{"formula": "gallium antimonide (GaSb)", "sg": "F-43m", "case": "tin on an antimony site at an antiphase domain boundary lying on (110), q = -1, with respect to the same defect in the bulk", "xc": "r2SCAN (VASP)", "remark": "not checked against measurements", "site energy at 1.2 Å from the fault center with 3 Ga and 1 Sb neighbors [eV]": -0.219, "E_seg (3.2 Å from the fault midplane, coordinated by 4 Ga) [eV]": 0.021, "E_seg (5.4 Å from the fault midplane, coordinated by 4 Ga) [eV]": -0.010}
{"formula": "Au", "sg": "Fm-3m", "case": "substitutional In on the Au site at the (111) intrinsic stacking fault, with respect to the same site in the bulk", "xc": "r2SCAN (VASP)", "remark": "not checked against measurements", "site energy at 1.2 Å from the fault center (hexagonal stacking) [eV]": -0.065, "E_seg (cubic stacking, 3.6 Å from the fault midplane) [eV]": -0.030, "E_seg (cubic stacking, 6.0 Å from the fault midplane) [eV]": -0.005, "E_seg (cubic stacking, 10.7 Å from the fault midplane) [eV]": 0.001}
{"formula": "SiC", "sg": "P63mc", "case": "O on C's site at the stacking fault (4,1) on (0001), 4H polytype, Zhdanov numbers counted towards the Si face, charge 0, relative to its cubic site in the bulk", "xc": "PBEsol on rescaled r2SCAN geometries (VASP)", "remark": "not checked against measurements; a lower structure may be missing", "E_site (cubic stacking, 0.3 Å from the fault midplane toward the anion face) [eV]": -0.490, "E_site at d = 2.2 Å from the fault center (cation-face side, cubic layer) [eV]": -0.302}
{"formula": "Cu", "sg": "Fm-3m", "case": "foreign Sn atom on the (111) crystal face, with respect to substitutional Sn on a mid-terrace top-layer Cu site, unreconstructed stepped (332) surface with 11.7 Å wide terraces separated by close-packed, {111}-microfaceted B steps, one Sn every 7.6 Å along the step direction", "xc": "r2SCAN+rVV10 on rescaled PBEsol geometries", "remark": "not checked against measurements; sensitive to the k-mesh", "substitutional site energy at a step-edge Cu position [eV]": -0.25, "relative energy of the solute on a first-layer Cu lattice site at the base of the step [eV]": 0.93, "site energy as a step-attached adatom (extra Cu atom referenced to the bulk) [eV]": 0.09, "site energy of the solute adsorbed on the terrace, with a bulk reservoir for the extra copper atom [eV]": 0.79}
{"formula": "Ge", "sg": "Fd-3m", "case": "H interstitial at the (111) coherent twin boundary, charge state +1, relative to its most stable bulk site", "xc": "PBEsol on rescaled r2SCAN geometries (VASP)", "remark": "not checked against measurements", "E_seg (0.0 Å from the fault midplane, coordinated by 2 Ge) [eV]": -0.102}
{"formula": "Ru", "sg": "P6₃/mmc", "case": "foreign Au atom on the (0001) crystal face, stepped (01-19), unreconstructed, step type: A (close-packed, square microfacet), step sequence: alternating A/B, avg. terrace width: 10.5 Å, Au line density: 1 per 8.1 Å of step, reference state: Au occupying a top-layer Ru lattice site at the terrace center", "xc": "PBEsol", "remark": "not checked against measurements", "substitutional site energy at a step-edge Ru position [eV]": -0.32, "relative energy of the solute on a first-layer Ru lattice site at the base of the step [eV]": 0.47, "site energy as a step-attached adatom (extra Ru atom referenced to the bulk) [eV]": -0.20, "site energy of the solute adsorbed on the terrace, with a bulk reservoir for the extra ruthenium atom [eV]": 0.64}
{"formula": "gallium phosphide (GaP)", "sg": "F-43m", "case": "substitutional In on the Ga site at the (111) intrinsic stacking fault, q = 0, with respect to the same defect in the bulk", "xc": "PBEsol on rescaled r2SCAN geometries (VASP)", "remark": "not checked against measurements", "E_seg (hexagonal stacking, 0.4 Å from the fault midplane toward the cation face) [eV]": -0.034, "relative energy of the site in a hexagonally stacked layer 2.8 Å from the fault centre towards the anion-terminated face [eV]": -0.022}
{"formula": "aluminum phosphide (AlP)", "sg": "F-43m", "case": "substitutional Ge on the P site at the (111) intrinsic stacking fault, q = -1, with respect to the same defect in the bulk on the polar fault's low-energy side", "xc": "PBEsol on rescaled r2SCAN geometries (VASP)", "remark": "not checked against measurements; uncertain by about 0.005 eV from the potential step across the fault", "relative energy of the site in a hexagonally stacked layer 0.4 Å from the fault centre towards the anion-terminated face [eV]": 0.008, "E_seg (hexagonal stacking, 2.8 Å from the fault midplane toward the cation face) [eV]": 0.046, "E_site (cubic stacking, 3.6 Å from the fault midplane toward the anion face) [eV]": -0.009}
{"formula": "Al3Sc", "sg": "Pm-3m", "case": "Ni on Sc's site at the coherent twin boundary on (111), a mirror twin, relative to its site in the bulk", "xc": "RPBE on rescaled r2SCAN geometries (VASP)", "remark": "not checked against measurements; the reference site may not be converged; a lower structure may be missing", "E_seg (0.0 Å from the fault midplane, coordinated by 12 Al) [eV]": -0.107, "E_seg (2.3 Å from the fault midplane, coordinated by 12 Al) [eV]": -0.193}
{"formula": "Si", "sg": "Fd-3m", "case": "Hf on Si's site at the intrinsic stacking fault on (111), charge 0, relative to its site in the bulk", "xc": "HSE06 on r2SCAN geometries (VASP)", "remark": "not checked against measurements; a lower structure may be missing", "site energy at 0.4 Å from the fault center (hexagonal stacking) [eV]": -0.321, "site energy at 2.8 Å from the fault center (hexagonal stacking) [eV]": -0.066, "E_seg (cubic stacking, 3.6 Å from the fault midplane) [eV]": -0.342}
{"formula": "Al", "sg": "Fm-3m", "case": "Zr on Al's site at the coherent twin boundary on (111), relative to its site in the bulk", "xc": "PBEsol on rescaled r2SCAN geometries (VASP)", "remark": "not checked against measurements; the reference site may not be converged", "site energy at 0.0 Å from the fault center (hexagonal stacking) [eV]": -0.056, "E_seg (cubic stacking, 2.3 Å from the fault midplane) [eV]": 0.022}
{"formula": "InP", "sg": "F-43m", "case": "Ga on In's site at the coherent twin boundary on (111), a rotation twin, charge 0, relative to its site in the bulk", "xc": "PBEsol on rescaled r2SCAN geometries (VASP)", "remark": "not checked against measurements", "relative energy of the site in a hexagonally stacked layer 1.3 Å from the fault centre towards the anion-terminated face [eV]": 0.016, "E_site at d = 2.1 Å from the fault center (cation-face side, cubic layer) [eV]": 0.000}
{"formula": "GaAs", "sg": "F-43m", "case": "Bi on As's site at the extrinsic stacking fault on (111), charge 0, relative to its site in the bulk", "xc": "PBEsol on rescaled r2SCAN geometries (VASP)", "remark": "not checked against measurements", "E_site at d = 1.2 Å from the fault center (cation-face side, cubic layer) [eV]": -0.005, "relative energy of the site in a hexagonally stacked layer 2.0 Å from the fault centre towards the anion-terminated face [eV]": -0.025}
{"formula": "aluminum antimonide (AlSb)", "sg": "F-43m", "case": "substitutional Si on the Sb site at the (111) intrinsic stacking fault, q = -1, with respect to the same defect in the bulk on the polar fault's low-energy side", "xc": "r2SCAN (VASP)", "remark": "not checked against measurements; uncertain by about 0.005 eV from the potential step across the fault", "relative energy of the site in a hexagonally stacked layer 0.5 Å from the fault centre towards the anion-terminated face [eV]": 0.040, "E_seg (hexagonal stacking, 3.1 Å from the fault midplane toward the cation face) [eV]": 0.030, "E_site (cubic stacking, 4.0 Å from the fault midplane toward the anion face) [eV]": 0.012, "E_site (cubic stacking, 11.2 Å from the fault midplane toward the anion face) [eV]": 0.000}
{"formula": "BAs", "sg": "F-43m", "case": "Ge solute atom at an As lattice site, coherent TB on (111),, rotational twin, -1 charge state, energy zero at its bulk site on the lower-energy side of the polar interface", "xc": "r2SCAN (VASP)", "remark": "not checked against measurements; uncertain by about 0.005 eV from the potential step across the fault", "E_seg (hexagonal stacking, 1.1 Å from the fault midplane toward the cation face) [eV]": -0.013, "E_site (cubic stacking, 1.7 Å from the fault midplane toward the anion face) [eV]": 0.024, "E_site at d = 3.8 Å from the fault center (cation-face side, cubic layer) [eV]": -0.003, "E_site (cubic stacking, 4.5 Å from the fault midplane toward the anion face) [eV]": 0.030, "E_site at d = 6.6 Å from the fault center (cation-face side, cubic layer) [eV]": -0.001}
{"formula": "Pd", "sg": "Fm-3m", "case": "foreign In atom on the (111) crystal face, with respect to substitutional In on a mid-terrace top-layer Pd site, unreconstructed stepped (332) surface with 12.7 Å wide terraces separated by close-packed, {111}-microfaceted B steps, one In every 8.2 Å along the step direction", "xc": "RPBE on rescaled PBEsol geometries", "remark": "not checked against measurements", "substitutional site energy at a step-edge Pd position [eV]": -0.05, "relative energy of the solute on a first-layer Pd lattice site at the base of the step [eV]": 0.05, "site energy as a step-attached adatom (extra Pd atom referenced to the bulk) [eV]": 0.30, "site energy of the solute adsorbed on the terrace, with a bulk reservoir for the extra palladium atom [eV]": 0.84}
{"formula": "indium antimonide (InSb)", "sg": "F-43m", "case": "substitutional Al on the In site at the (111) intrinsic stacking fault, q = 0, with respect to the same defect in the bulk", "xc": "HSE06 on r2SCAN geometries (VASP)", "remark": "not checked against measurements", "E_seg (hexagonal stacking, 0.5 Å from the fault midplane toward the cation face) [eV]": 0.012, "relative energy of the site in a hexagonally stacked layer 3.3 Å from the fault centre towards the anion-terminated face [eV]": 0.014, "E_site at d = 4.3 Å from the fault center (cation-face side, cubic layer) [eV]": 0.002}